Calculated properties

Within r2SCAN on r2SCAN+rVV10 geometries, an N atom (in C8H23HfN4; bonded to 2 C and Hf) of reacted Hf(NMe2)4 (split into C8H23HfN4 (on W) and H (on W)) on W(110) (clean surface) (coverage 0.88 × 10¹⁴ cm⁻²) (remark: other products may be lower; the hole is probably overscreened in this small cell; a charge-transfer final state, so the main line may lie higher) is found to have a Bader atomic charge q(N) in the core-hole final state, hole charge counted of -1.18 e and a number of electrons gained by the adsorbate on core-hole formation from Bader analysis, which overestimates the charge transfer of 0.73.
Within HSE06 on r2SCAN geometries, the intrinsic stacking fault on (111) in a random zinc-blende GaAs0.5P0.5 alloy (without segregation) (remark: the same calculation in r2SCAN missed its lab check) is found to have a fault energy per unit area of 39.9 mJ/m².
The reaction Hf(OtBu)4 → Hf(OtBu)3* + OtBu* (Hf(OtBu)4 = tetrakis(tert-butoxo)hafnium) at a full inhibitor layer of butylphosphonic acid (bound by BuPO3H2 → PC4H10O3* + ½ H2; 5.4 per nm²) on bare Cu(111) slab (in-plane cell area 1.48 nm²) was studied in r2SCAN+rVV10 (remark: not checked against measurements; a structure isn't fully relaxed; a surface atom is drawn up, over an unknown barrier; from a constrained structure, not a true saddle; its electronic state is in doubt), where its ETS − E(separated reactants) equals 3.92 eV, its activation energy from the adsorbed state equals 4.56 eV and its ΔETS, inhibited minus uninhibited surface, each at its best site equals 4.96 eV.
Within r2SCAN + Boltzmann transport with a constant mean free path, ScAgGe in P-62m (r2SCAN-optimized geometry) (remark: this method missed its lab check; the mean Hall coefficient's sign depends on the scattering that is assumed; the bands' parts of the mean Hall coefficient nearly cancel, so unequal scattering could change even its sign; so anisotropic that a polycrystal's value can lie far from the mean) is found to have a normal Hall coefficient at 295 K (low field along a, negative for n-type conduction) of -42.5 ×10⁻¹⁰ m³/C, a normal Hall coefficient at 295 K in a weak magnetic field parallel to c (negative for n-type conduction) of 60.5 ×10⁻¹⁰ m³/C and an ordinary Hall coefficient R0 in the weak-field limit at 295 K, averaged over directions (negative for electron-like carriers) of -8.15 ×10⁻¹⁰ m³/C.
Within PBEsol on r2SCAN geometries, germanium impurity atoms dissolved in cobalt disilicide in Fm-3m (element-rich limits at μi = μi(pure element) or where a vacancy formation energy reaches zero, other compounds neglected) (remark: not checked against measurements; a lower, disordered structure isn't counted; this route is in doubt) is found to have an equilibrium Ea for interstitial diffusion from the ground-state site, Co-rich of 4.76 eV and an equilibrium Ea for interstitial diffusion from the ground-state site, Si-rich of 3.98 eV.
Within GGA-PBEsol, wurtzite GaN containing 16.7 at.% boron relative to total cations ((0001)-oriented film at 0% biaxial strain, single Ga40B8N48 special quasirandom structure, lowest unconstrained polarization-switching path found for 48 formula units) (remark: not checked against measurements) is found to have a switching barrier Eb of 108.3 meV per formula unit.
Hf on Mo's site at the coherent twin boundary on (112) in Mo in Im-3m was studied in r²SCAN (remark: not checked against measurements), where its segregation energy at the site closest to the fault plane (negative = bound) equals -0.052 eV.
calcium fluoride in Fm-3m (fluorite phase, (111)[11-2] shear deformation with the remaining strain components free to relax) was studied in GGA-PBEsol, where its τ_true(γ = 1.4%) equals 0.65 GPa, its τ_true(γ = 3.5%) equals 1.64 GPa, its τ_true(γ = 7%) equals 3.27 GPa, its τ_true(γ = 10.5%) equals 4.87 GPa and its τ_true(γ = 14%) equals 6.35 GPa.
A C atom (in C5HF6O2; bonded to 3 F and C; C-F 1.33 to 1.35 Å, C-C 1.55 Å) of reacted hexafluoroacetylacetone (enol) (split into C5HF6O2 (on Si) and H (on O)) on dehydrated amorphous SiO2 with strained, exposed Si sites and 1.4 free OH/nm² (coverage 0.69 × 10¹⁴ cm⁻²) was studied in r2SCAN on r2SCAN+rVV10 geometries (remark: one small patch, and a learned potential made the glass; the surface is metastable, as it has a lower form; other products may be lower), where its initial-state Bader charge of C (no core hole) equals 1.84 e, its Bader atomic charge q(C) in the core-hole final state, hole charge counted equals 0.93 e and its number of electrons gained by the adsorbate on core-hole formation from Bader analysis, which overestimates the charge transfer equals 0.05.
Within HSE06 on r2SCAN geometries, the four-layer ABAB-stacked (hexagonal) inclusion on (111) in zinc telluride in F-43m (both interfaces combined, period 57 Å) (remark: not checked against measurements; a shift away from the gap comes only from the repetition) is found to have a calculated bandgap narrowing of 0.005 eV, a VBM shift relative to the perfect crystal of 0.018 eV and an E_CBM − E_CBM(perfect crystal) of 0.013 eV.
Within harmonic transition-state theory on rev-vdW-DF2, the elementary step *RuCl4 + *SiI3 → *RuCl3 + *SiClI3 on the Ru–Si-terminated RuSi(110) surface (CsCl structure) (remark: this method missed its lab check on barriers; the path may rise further; only an estimate, as no saddle converged; further bonds break past the saddle) is found to have a log10 k_fwd (s⁻¹ per site, unit coverages) at 200 °C of 0.1, a log10 k_fwd (s⁻¹ per site, unit coverages) at 300 °C of 2.5, a log10 k_fwd (s⁻¹ per site, unit coverages) at 400 °C of 4.2 and a common logarithm of the rate constant of the back reaction in s⁻¹ per site, at 300 °C and unit coverages of 13.1.
gaseous CrBr (name: chromium monobromide) was studied in CCSD(T)//ωB97X-D3(BJ) (remark: not checked against measurements), where its vertical ionisation energy (VIE) equals 8.25 eV, its adiabatic ionization energy equals 8.18 eV and its E(neutral) − E(anion) with both at the neutral equilibrium geometry equals 1.16 eV.
Arsenic incorporated on the zirconium sublattice in m-zirconia (charge 0, spin 1/2, about C1 symmetry, nucleus: O with 1 As at 1.78 Å and 2 Zr at 2.18 to 2.25 Å, 1.78 Å from the atom with the most spin) was studied in r2SCAN on HSE06 geometries (remark: this charge is never the stable one), where its eQV_zz/h at the ¹⁷O nucleus equals -7.00 MHz and its local spin population from Voronoi analysis equals 0.086 electrons.
A surface In atom (bonded to 3 P, and to O of the adsorbate; 0.5 Å below the adsorbate-free surface's top heavy atom) beside intact adsorbed acetylacetone (enol) on InP(110) (clean surface) (coverage 0.68 × 10¹⁴ cm⁻²) was studied in PBEsol ΔSCF on r2SCAN+rVV10 geometries (remark: its lab check passed, but had no case like this), where its In 3d5/2 chemical shift referenced to the substrate's own In 3d5/2 line equals 0.15 eV.
gaseous MoCl2Br3 (name: tribromodichloromolybdenum) was studied in binary-encounter-Bethe (BEB) theory on Hartree-Fock orbitals with an ωB97M-V threshold (remark: not checked against measurements; its ionization threshold is unsure; Hartree-Fock's electronic state may differ from DFT's), where its ionization rate constant Kiz for Maxwellian electrons at Te = 2 eV equals 4.6e-16 m³/s, its ionization rate constant Kiz for Maxwellian electrons at Te = 3 eV equals 4.2e-15 m³/s, its ionization rate constant Kiz for Maxwellian electrons at Te = 5 eV equals 2.9e-14 m³/s and its ionization rate constant Kiz for Maxwellian electrons at Te = 10 eV equals 1.5e-13 m³/s.
P21/c ZrO2 co-doped with 12.5% Al and 6.25% Ge on the cation sublattice, charge-compensated by vacancies on 3.12% of O sites (fully relaxed, single Zr26Al4Ge2O62 SQS) was studied in LDA (remark: not checked against measurements), where its average high-frequency dielectric constant ε∞ equals 4.98.
Within ωB97M-V/SMD//B3LYP-D4 with 12 explicit outer waters, aqueous-phase [In(CH4N2S)(H2O)5]3+ (octahedral, singlet, ligand bound by 1 S; ligand, in any protonation state: thiourea) is found to have a net IAO charge on the outer-sphere waters of 0.86 e.
CH3NH2* → CH2NH2* + H* on Ru(10-15) was studied in r2SCAN+rVV10//rev-vdW-DF2 (remark: the same calculation in rev-vdW-DF2 missed its lab check), where its intrinsic activation energy of the surface step, from the adsorbed reactant equals 0.45 eV and its energy of the activated complex relative to the reactant in the gas phase equals -1.27 eV.
The reaction [C2H3O2]* + MoO2Br2 → Br* + [C2H3O2]MoO2Br at a full inhibitor layer of acetic acid (bound by AcOH + NH2* → C2H3O2* + NH3; 4.3 per nm²), less one molecule per cell, on amorphous Si3N4 with 4.3×10¹⁴ cm⁻² NH2 and 4.3×10¹⁴ cm⁻² NH (1.16 nm² supercell, gas pressure 10 Pa) was studied in transition-state theory on r2SCAN+rVV10 (remark: not checked against measurements; from a constrained structure, not a true saddle; its edge-sharing tetrahedra may be unusually reactive; one patch of a glass that a learned potential made; the slab has a lower form; with estimated vibrations), where its log10 of the pre-exponential factor for the reaction from the adsorbed state in s⁻¹ at 400 °C equals 13.2 and its lg(k/s⁻¹) for the reaction starting from the adsorbed state, 400 °C equals -3.3.
an isolated neutral B–Tc atom pair (lowest-energy electronic solution found, head-on encounter, energy as ECM) was studied in scalar-relativistic Hartree-Fock (remark: not checked against measurements), where its internuclear separation at closest approach for E = 3000 eV equals 0.2387 Å.
ScRu3C in Pm-3m was studied in r2SCAN + Boltzmann transport with electron-phonon scattering (remark: this method missed its lab check on Hall coefficients for a constant mean free path), where its ordinary Hall effect (OHE) coefficient at 295 K (weak field, negative for electrons) equals 4.22 ×10⁻¹⁰ m³/C and its 295 K carrier Hall mobility (phonon scattering only) equals 33 cm²/(V s).
gaseous GeF3(NH3) (name: amminetrifluorogermanium) was studied in ωB97M-V//ωB97X-D3(BJ) (remark: not checked against measurements), where its AEA (anion consists of loosely bound fragments) equals 3.52 eV.
Within DD-r2SCAN, beryllium incorporated on the indium sublattice in bixbyite indium oxide (In sublattice position coordinated by 6 O atoms, mean separation 2.19 Å, total spin magnetization 2 μB (charge state +1), 1 μB (charge state 0)) (remark: the same atoms are lower as another defect; the host also self-traps holes; such values missed their lab check) is found to have a vertical photoluminescence energy for hole capture at charge 0 of 0.34 eV and a vertical excitation energy from the VBM to the defect level, initial charge state +1 of 2.65 eV.
Within LDA, lithium- and silicon-codoped wurtzite GaN, with 12.5% and 25% of cation sites occupied, respectively (fully relaxed, single Ga30Si12Li6N48 SQS) (remark: not checked against measurements) is found to have a basal-plane static dielectric constant at fixed strain of 9.78 and a low-frequency dielectric constant for E ∥ c, clamped cell of 10.80.